compound & symmetry & system & method & remark & result \\
\hline
C & Fd$\bar{3}$m & substitutional ruthenium dopant, N↑ − N↓ equivalent to 0 μB at q = 0 and 1 μB at q = -1 & HSE06 hybrid DFT & such barriers missed their lab check, and real ones can be far lower & electron capture barrier from Marcus theory (initial charge state 0) 0.00 eV \\
monoclinic HfO2 & P21/c & Au on Hf's site, net spin 0 μB at charge +1 and 1 μB at charge 0, in a metastable form at charge 0 & HSE06 hybrid DFT & one charge is never the lowest (negative U); such barriers missed their lab check, and real ones can be far lower & electron capture barrier from Marcus theory (initial charge state +1) 1.47 eV \\
alpha-quartz O$_{2}$Si & P3$_{2}$21 & palladium substitutional on silicon, net magnetization 2 μB (q = 0), 1 μB (q = -1), metastable geometry for q = -1 & HSE06 hybrid DFT & the spin is unsure; a lower state was found; such barriers missed their lab check, and real ones can be far lower & activation barrier for capture of a hole at charge -1, Marcus model 0.72 eV \\
diamond cubic Si & Fd-3m & vacancy of Si next to interstitial O, net spin 0 μB at charge 0 and 1 μB at charge -1 & HSE06 hybrid DFT & such barriers missed their lab check, and real ones can be far lower & electron capture barrier from Marcus theory (initial charge state 0) 0.02 eV; activation barrier for capture of a hole at charge -1, Marcus model 0.78 eV \\
wurtzite GaN & - & tungsten substitutional on gallium, N↑ − N↓ equivalent to 0 μB at q = +3 and 1 μB at q = +2 & r2SCAN meta-GGA & such barriers missed their lab check, and real ones can be far lower & electron capture barrier from Marcus theory (initial charge state +3) 0.24 eV; classical hole-capture energy barrier from the crossing of the configuration-coordinate curves, initial charge +2 0.08 eV; activation barrier for capture of a hole at charge +2, Marcus model 0.08 eV \\
β-N$_{4}$Si$_{3}$ & P6$_{3}$/m & silicon-vacancy pair (Si$_{N}$–v$_{N}$), N sites: CN = 3 to Si, d$_{avg}$ = 1.73 Å, and CN = 3 to Si, d$_{avg}$ = 1.74 Å, M = 1 μB (q = +3), 0 μB (q = +2) & r2SCAN meta-GGA & the pair isn't bound at some charges; one charge would lose its carrier to a band; from an extrapolated curve; such barriers missed their lab check, and real ones can be far lower & activation barrier for capture of a hole at charge +2, Marcus model 0.40 eV \\
α-Al$_{2}$O$_{3}$ & - & rhodium interstitial, N↑ − N↓ equivalent to 2 μB at q = +1 and 1 μB at q = 0 & HISS & such barriers missed their lab check, and real ones can be far lower & electron capture barrier from Marcus theory (initial charge state +1) 0.07 eV; activation barrier for capture of a hole at charge 0, Marcus model 2.07 eV \\
4H-CSi & - & tantalum interstitial, N↑ − N↓ equivalent to 0 μB at q = +3 and 1 μB at q = +2 & r2SCAN meta-GGA & such barriers missed their lab check, and real ones can be far lower & electron capture barrier from Marcus theory (initial charge state +3) 1.44 eV; classical hole-capture energy barrier from the crossing of the configuration-coordinate curves, initial charge +2 0.06 eV; activation barrier for capture of a hole at charge +2, Marcus model 0.04 eV \\
m-O$_{2}$Zr & - & osmium substitutional on zirconium, N↑ − N↓ equivalent to 2 μB at q = +2 and 3 μB at q = +1 & r2SCAN meta-GGA & a lower electronic state was found; the carrier changes its orbital on the way; such barriers missed their lab check, and real ones can be far lower & electron capture barrier from Marcus theory (initial charge state +2) 0.69 eV \\
zinc blende GeSi & F$\bar{4}$3m & cobalt substitutional on silicon, atomically ordered alloy, net magnetization 1 μB/cell (q = 0), 2 μB/cell (q = -1) & r2SCAN meta-GGA & may be a broken-symmetry spin state; such barriers missed their lab check, and real ones can be far lower & electron capture barrier from Marcus theory (initial charge state 0) 0.95 eV; activation barrier for capture of a hole at charge -1, Marcus model 0.33 eV \\
beta-Ga$_{2}$O$_{3}$ & - & tellurium substitutional on oxygen, 3-fold Ga-coordinated O site, mean distance 1.91 Å, total magnetic moment 0 μB for q = +2 and 1 μB for q = +1 & HISS & a lower electronic state was found; one charge is never the lowest (negative U); one vibration describes it poorly; such barriers missed their lab check, and real ones can be far lower & electron capture barrier from Marcus theory (initial charge state +2) 0.01 eV \\
GaInO$_{4}$Zn & P2/m & zinc-on-indium antisite defect, ordered-cation cell, In site, coordination number 6 (O), d$_{avg}$ = 2.19 Å, M = 1 μB (q = 0), M = 0 μB (q = -1), metastable at q = -1 & r2SCAN meta-GGA & from an extrapolated curve; such barriers missed their lab check, and real ones can be far lower & electron capture barrier from Marcus theory (initial charge state 0) 0.84 eV; classical hole-capture energy barrier from the crossing of the configuration-coordinate curves, initial charge -1 0.02 eV; activation barrier for capture of a hole at charge -1, Marcus model 0.02 eV \\